[PBE] y-Y2Si2O7, uniaxial strain ∥ [100]: -1%: effective mass of electrons = 0.49 m_e